Calculated properties

amorphous HfO2 with 6.7 OH per nm², hexanethiol adsorbed, 1.19 nm² cell, gas at 10 Pa
functional: transition-state theory on r2SCAN+rVV10
remark: not checked against measurements; one patch of a glass that a learned potential made
log10 of the equilibrium fractional coverage by the intact molecule, ignoring reactions (250 °C): -2.9

In-Ga-Zn oxide (amorphous, 4:2:3 metal atomic ratio), O atom (bonded to 1 In and 1 Ga; 2.94 Å from the defect) at an O vacancy (charge 0; the missing O was bonded to 2 In, 1 Ga and 1 Zn; nearest metals In at 1.7 Å, Zn at 1.9 Å, In at 2.5 Å, Ga at 2.6 Å and Zn at 3.5 Å)
functional: r2SCAN
remark: not checked against measurements; a learned potential made the glass; it may ionize in a larger cell; with the core hole its sign may differ
initial-state O 1s binding-energy shift (relative to its element's mean in the defect-free film): -0.46 eV
initial-state O 1s binding-energy shift (relative to the same atom without the defect): 0.09 eV

amorphous MoO$_3$ with 4.1 × 10¹⁴ OH/cm² (model of Mo native oxide), reaction O-H* + MoO2Cl2 → O-MoO2Cl* + HCl, surface cell area 1.46 nm², p = 10 Pa
functional: transition-state theory on rev-vdW-DF2//r2SCAN+rVV10
remark: this method missed its lab check on sticking probabilities; an upper limit; from a constrained structure, not a true saddle; one patch of a glass that a learned potential made; with estimated vibrations
log10 of the net rate per site in s⁻¹, ignoring competing reactions (150 °C): -3.4
log10 of the net rate per site in s⁻¹, ignoring competing reactions (250 °C): -2.8
log10 of the net rate per site in s⁻¹, ignoring competing reactions (350 °C): -2.4
log10 of the net rate per site in s⁻¹, ignoring competing reactions (450 °C): -2.1

monoclinic Hf1 O4 Zr1 (Pc), nearest-neighbor C$_\text{O}$–N$_\text{O}$ pair, polar orthorhombic phase, alternating Hf and Zr (001) planes, charge state +1, at the O site coordinated by 2 Hf (2.12–2.24 Å) and 2 Zr (2.15–2.26 Å) and the O site coordinated by 2 Hf (2.13–2.25 Å) and 2 Zr (2.13–2.26 Å)
functional: r2SCAN
remark: such values missed their lab check
initial-state O 1s binding-energy shift from the perfect crystal (one atom 3.1 Å from the defect's centre, the 2nd highest in value of 3 sorts there): 0.12 eV
initial-state O 1s binding-energy shift from the perfect crystal (one atom 3.1 Å from the defect's centre, the highest in value of 3 sorts there): 0.24 eV
initial-state O 1s binding-energy shift from the perfect crystal (one atom 3.5 Å from the defect's centre): 0.29 eV
initial-state O 1s binding-energy shift from the perfect crystal (one atom 3.7 Å from the defect's centre): 0.31 eV
initial-state O 1s binding-energy shift from the perfect crystal (one atom 4.5 Å from the defect's centre): 0.34 eV
initial-state O 1s binding-energy shift from the perfect crystal (one atom 5.1 Å from the defect's centre): 0.32 eV

RuO$_2$* → RuO* + O* on Ru(0001) already carrying 15.7 × 10¹⁴ Si adatoms/cm², surface cell area 1.02 nm²
functional: harmonic transition-state theory on rev-vdW-DF2
remark: this method missed its lab check on clean surfaces' barriers; the layer is metastable; no saddle was found on the path
log10 of the forward rate constant in s⁻¹ (200 °C): 12.7
log10 of the forward rate constant in s⁻¹ (300 °C): 12.9
log10 of the forward rate constant in s⁻¹ (400 °C): 13.1
log10 of the backward rate constant in s⁻¹ (300 °C, per site at unit coverages): 9.7
log10 of the reaction probability per collision from the gas (300 °C): 0.0

SiO$_2$/Si(001) interface (model 2), Si dangling bond (backed by three Si, a model of the Pb1 centre) near the interface, 1.1 Å into the Si from interface 2, total charge +1, reaction: Si-H + H in a bond of the channel → bare Si + H2
functional: HISS
remark: one path at one site in one model; an end point may not be fully relaxed; the same calculation in HSE06 missed its lab check
energy of the initial state relative to the neutral dangling bond alone, H2 in the gas and a hole at the valence edge of Si: -0.59 eV
energy of the transition state relative to the neutral dangling bond alone, H2 in the gas and a hole at the valence edge of Si: 0.44 eV
energy of the final state relative to the neutral dangling bond alone, H2 in the gas and a hole at the valence edge of Si: 0.00 eV

H$_3$PO$_4$-assisted hydrolysis of the Si–N bond in SiH$_2$(NH$_2$)-NHSiH$_3$ (a cluster model of H-rich nitride or polysilazane) in aqueous solution, plus 3 explicit H2O, etchant conc. 1 M, proceeding associatively
functional: r2SCAN-D4/SMD//B3LYP-D4
remark: this method missed its lab check; probably overstates the barrier, as another protonated group would leave first; ωB97M-V's Si-N barriers are far below those from measured etch rates
Gibbs energy barrier at 25 °C (largest rise from the reactants or any minimum reached first): 30.6 kJ/mol
log10 of the Eyring rate per bond in s⁻¹ (25 °C, 1 mol/L of etchant): 7.4

L12 ScGa3 (Pm-3m)
functional: r2SCAN
remark: not checked against measurements
squared Drude plasma energy: 51.3 eV²

the gas-phase dissociation WCl5(NEtMe) → WCl5 + NEtMe
functional: B2GP-PLYP-D3(BJ)//ωB97X-D3(BJ)
remark: not checked against measurements
bond dissociation energy at 0 K: 2.56 eV

additional vanadium atom in the amorphous WN matrix, geometry-optimized from the largest cavities, site average
functional: PBEsol on r2SCAN geometries
remark: the same calculation in r2SCAN missed its lab check; a learned potential made the glass; single hops understate the barrier to diffusion
barrier of the easiest single hop: 1.38 eV
solution energy at the easiest hop's saddle (against bulk V): 0.05 eV

amorphous SiO$_2$ with 4.1 OH groups/nm², C atom (in C4H12N, which has no bond to the surface; bonded to 3 H and C; 2.0 Å below the adsorbate-free surface's top heavy atom) of reacted HNEt2 (turned into C4H12N (with H from the slab, with no bond to the surface)), adsorbed at an areal density of 0.69/nm²
functional: r2SCAN+rVV10
remark: one small patch, and a learned potential made the glass; the surface is metastable, as it has a lower form; other products may be lower
bond length C-H: 1.09 Å
bond length C-C: 1.51 Å

regular Si-O bond near the interface of HfO2/SiO2 on Si0.75Ge0.25(001) strained to Si, 0.5 Å into the amorphous SiO2 from interface 1, the upper (001) face of Si0.75Ge0.25 against SiO2, total charge 0, reaction: Si-O + HF → Si-F + H-O
functional: HSE06
remark: one path at one site in one model; may include a change elsewhere in the stack; not checked against measurements
energy of the initial state relative to the neutral site alone and HF in the gas: -0.04 eV
energy of the transition state relative to the neutral site alone and HF in the gas: 0.94 eV
energy of the final state relative to the neutral site alone and HF in the gas: -0.05 eV

Cu(110) surface carrying 16.7 adsorbed nitrogen atoms per nm², with no termination before adsorption, 0.72 nm² surface cell
functional: r2SCAN+rVV10
remark: a rebuilt layer, which a real surface needn't reach; from a provisional projection; the slab may be too thin
mean ICOHP of the intact back bonds to Cu before the modification (surface Cu bonded to 2 N of the added atoms): -0.84 eV
mean ICOHP of the intact back bonds to Cu after the modification (surface Cu bonded to 2 N of the added atoms): -0.47 eV

decomposition of adsorbed CHCHC to adsorbed CHC and adsorbed CH on the Co(0001) surface
functional: harmonic transition-state theory on optB88-vdW//rev-vdW-DF2
remark: the same calculation in rev-vdW-DF2 missed its lab check on barriers; the barrier may be too low, as DFT didn't follow the whole path
log10 of the forward rate constant in s⁻¹ (200 °C): 4.4
log10 of the forward rate constant in s⁻¹ (300 °C): 5.9
log10 of the forward rate constant in s⁻¹ (400 °C): 7.1
log10 of the backward rate constant in s⁻¹ (300 °C, per site at unit coverages): 4.6

amorphous In$_2$O$_3$ (a-In$_2$O$_3$), In atom (bonded to 5 O; 3.85 Å from the defect) at an O vacancy (charge 0; the missing O was bonded to 3 In; nearest metals In at 1.5 Å, In at 2.0 Å, In at 2.3 Å, In at 3.4 Å and In at 3.6 Å)
functional: LAK on r2SCAN geometries
remark: such values missed their lab check, which had only other elements; a learned potential made the glass; it may ionize in a larger cell
quadrupole coupling C_Q of ¹¹⁵In: -265 MHz

clean Mo(110) surface, MoOCl4 adsorbed on a full inhibitor layer of aniline (bound by aniline → C6H6N* + ½ H2; 2.6 per nm²), less one molecule per cell,, surface cell area 1.54 nm², p = 10 Pa
functional: transition-state theory on r2SCAN+rVV10
remark: not checked against measurements; with estimated vibrations
log10 of the equilibrium fractional coverage by the intact molecule, ignoring reactions (400 °C): 0.0

the gas-phase dissociative electron attachment e⁻ + 1-C6H12 → nPr⁻ + allyl, parent molecule: 1-hexene, allyl: allyl radical
functional: B2GP-PLYP-D3(BJ)//ωB97X-D3(BJ)
remark: not checked against measurements
thermochemical threshold energy at 0 K: 3.19 eV

electron-attachment-induced cleavage of vapor-phase ZrH$_2$ into neutral ZrH and the atomic hydrogen anion
functional: B2GP-PLYP-D3(BJ)//ωB97X-D3(BJ)
remark: not checked against measurements; a ground state's spin is unsure
thermochemical threshold energy at 0 K: 2.48 eV

monoclinic (P21/c) HfO2 with Er on 12.5% of the cation sites and compensating vacancies on 3.12% of the O sites, stress-free, one quasi-random Hf28Er4O62 cell
functional: LDA
remark: not checked against measurements
energy relative to the polar Pca21 phase: -22.4 meV per formula unit

h-BN on monolayer WSe2, Se atom (bonded to 3 W at 2.52 Å; 1.6 Å into the monolayer WSe2 from the interface) in a stack
functional: PBEsol ΔSCF on HSE06+D3(BJ) geometries
remark: atoms' shifts narrowly missed their lab check; one small model of the interface
core-level Se 3d binding-energy shift (relative to the mean line inside the monolayer WSe2): 0.00 eV
initial-state part of the Se 3d shift (relative to the mean line inside the monolayer WSe2): 0.00 eV
final-state (screening) part of the Se 3d shift (relative to the mean line inside the monolayer WSe2): 0.00 eV

bilayer of α-In2Se3-type In2S3 (fourfold side down) in AbBcA AcCbA stacking, site order: bottom to top, uppercase = anion
functional: HSE06-D3(BJ) on r2SCAN+rVV10 geometries
remark: not checked against measurements; a layer's own planes slip at some shifts, so it may keep its form only by symmetry
electrostatic potential step (vacuum above minus below): -3389.1 mV

C$_2$H$_6$ on Ni-terminated delta-Ni$_2$Si(100) (axes b < a < c)
functional: detailed balance with unit sticking on r2SCAN+rVV10//rev-vdW-DF2
remark: the same calculation in rev-vdW-DF2 missed its lab check on binding energies
log10 of the desorption rate constant in s⁻¹ (200 °C): 9.9
log10 of the desorption rate constant in s⁻¹ (300 °C): 10.7
log10 of the desorption rate constant in s⁻¹ (400 °C): 11.2

a-InGaZnO$_4$ at a low density of 4.75 g/cm³, In atom (bonded to 5 O at 2.04 to 2.61 Å), sample 4, generated by quenching, no defect introduced
functional: r2SCAN with semicore states
remark: such values missed their lab check, which had only other elements; a learned potential made the glass
quadrupole coupling C_Q of ¹¹⁵In: -246 MHz

In-Ga-Zn oxide (amorphous, 2:1:2 metal atomic ratio), In atom (bonded to 5 O at 2.02 to 2.27 Å), sample 3, generated by quenching, no defect introduced
functional: HSE06 on r2SCAN geometries
remark: such values missed their lab check, which had only other elements; a learned potential made the glass; the sign means little, as η is near 1
quadrupole coupling C_Q of ¹¹⁵In: -208 MHz

polar Pca2_1 Hf$_{0.5}$Zr$_{0.5}$O$_2$(111) slab between the (0001) faces of two ruthenium electrodes shorted together, single-domain ordered-alloy slab with 6 cation planes, hexagonal close-packed ruthenium strained to match it, abrupt contacts, P = 0 for cubic fluorite, fluorine excess of 1/2 per outermost cation at the top contact, P directed toward it
functional: LDA on r2SCAN+rVV10 geometries
remark: not checked against measurements
shift of the top interface's electron barrier from the stoichiometric interface's: 0.09 eV

ZnF2(110), reaction Zn(NH3)2* + 2 F* → Zn vacancy + ZnF2(NH3)2(g) at a top Zn atom (originally bonded to 5 F), 1.65 nm² cell
functional: r2SCAN+rVV10
remark: not checked against measurements; a state may be metastable
desorption energy of the etch product: 4.12 eV

ScAuSi (P-6m2), r2SCAN structure
functional: r2SCAN + spin-orbit coupling + Boltzmann transport with a constant relaxation time
remark: the same calculation in r2SCAN missed its lab check on Hall coefficients for a constant mean free path; a component's sign depends on the scattering that is assumed
ordinary weak-field Hall coefficient at 295 K (negative if electron-like) (field along a): 68.7 ×10⁻¹⁰ m³/C
ordinary weak-field Hall coefficient at 295 K (negative if electron-like) (field along c): 164 ×10⁻¹⁰ m³/C
ordinary weak-field Hall coefficient at 295 K (negative if electron-like) (averaged over directions): 101 ×10⁻¹⁰ m³/C

wurtzite-structure AlN containing 16.7 at.% boron and 16.7 at.% gadolinium relative to total cations, zero stress, one Al$_{32}$B$_8$Gd$_8$N$_{48}$ special quasirandom structure (SQS)
functional: r2SCAN
remark: the same calculation in r2SCAN+rVV10 missed its lab check
electromechanical coupling kt²: 6.3 %

clean α-Al$_2$O$_3$(0001) surface, C atom (bonded to 3 H and C) of intact adsorbed EtSH, adsorbed at an areal density of 0.73/nm²
functional: r2SCAN ΔSCF on r2SCAN+rVV10 geometries
remark: its lab check passed, but had no case like this
core-level C 1s binding energy (from the vacuum level of the adsorbate-free surface, calibrated to one measured line): 290.57 eV

In-Ga-Zn oxide (amorphous, 1:3:6 metal atomic ratio), Zn atom (bonded to 4 O; 3.79 Å from the defect) at an O vacancy (charge 0; the missing O was bonded to 4 Zn; nearest metals Zn at 1.6 Å, Zn at 1.7 Å, Zn at 1.8 Å, Zn at 1.9 Å and Zn at 2.7 Å)
functional: LAK on r2SCAN geometries
remark: such values missed their lab check; a learned potential made the glass
quadrupole coupling C_Q of ⁶⁷Zn: -17.7 MHz

β-Si3N4(0001) with 6.0 NH2 and 6.0 NH per nm², band of the Mo-F stretch of F bonded to Mo (2 modes per cell) at the reacting site after the step N-MoF5* + N2H4 → N-MoF4(NHNH2)* + HF (earlier: MoF6 binds at N-H and loses F as HF; one surface proton had also moved), 1.5 nm² cell
functional: r2SCAN+rVV10
remark: the product may have lower forms; less sure, as it couples to atoms that were held
share of the named motion in the band: 55 %

SiF$_4$ on the TiN(111) surface passivated by 1 ML of oxygen in the next nitrogen lattice sites, a third of it O-H groups and the rest bare O, molecular adsorbate, areal density 1.08 nm⁻²
functional: r2SCAN+rVV10
remark: an idealized termination
shortest hydrogen bond (O-H···F, from the surface's H to the acceptor): 2.02 Å
largest change in Si-F bond length on adsorption: 0.005 Å